Simulation summary

compound; system; functional; remark; thermodynamic energy threshold E_thr at 0 K [eV]
gas-phase ion-pair formation e⁻ + Si(SiMe3)F3 → Si(SiMe3)F2⁺ + F⁻ + e⁻; -; PBE0-D3(BJ)//ωB97X-D3(BJ); not checked against measurements; 10.17
gas-phase dissociative ionization e⁻ + EtCHO → CH2CHO⁺ (rearranged) + CH3 + 2 e⁻; parent molecule: propanal; ωB97M-V//ωB97X-D3(BJ); -; 12.58
the gas-phase dissociative ionization e⁻ + Ta(O)H → TaO + H⁺ + 2 e⁻; -; r2SCAN-D4//ωB97X-D3(BJ); "not checked against measurements; a ground state's spin is unsure"; 16.36
the gas-phase dissociative ionization e⁻ + H2 → H⁺ + H + 2 e⁻; parent molecule: hydrogen; PBE0-D3(BJ)//ωB97X-D3(BJ); -; 17.88
gas-phase ion-pair formation e⁻ + AcOEt → CH3CH2OCO⁺ + CH3⁻ + e⁻; parent molecule: ethyl acetate; PBE0-D3(BJ)//ωB97X-D3(BJ); not checked against measurements; 11.06
the gas-phase dissociative electron attachment e⁻ + SnClI3 → SnClI2 + I⁻; -; r2SCAN-D4//ωB97X-D3(BJ); not checked against measurements; -0.80
the gas-phase dissociative ionization e⁻ + SiH3(nBu) → SiH2(nBu)⁺ + H + 2 e⁻; -; ωB97M-V//ωB97X-D3(BJ); not checked against measurements; 10.49
the gas-phase dissociative electron attachment e⁻ + SiCl2(NiPr2) → SiCl2 + NiPr2⁻; -; B2GP-PLYP-D3(BJ)//ωB97X-D3(BJ); not checked against measurements; 1.53